HSE06 + spin-orbit coupling gives free holes in Pt5TlAs (P4/mmm) a max. power factor/τ (T = 300 K) of 0.19 ×10¹⁰ W/(m K² s), a max. power factor/τ (T = 600 K) of 0.60 ×10¹⁰ W/(m K² s) and a max. power factor/τ (T = 900 K) of 0.85 ×10¹⁰ W/(m K² s). r²SCAN+rVV10 predicts that CsTmSiS4 (P212121) has a highest phonon frequency ω_max of 589 cm^-1, a highest zone-centre LO frequency of 589 cm^-1, a mean phonon frequency of 222 cm^-1, a Debye temperature from the first moment of the phonon density of states of 425 K, a widest gap in the phonon density of states of 95 cm^-1 and a zero-point energy (ZPE) of 41.2 meV atom⁻¹.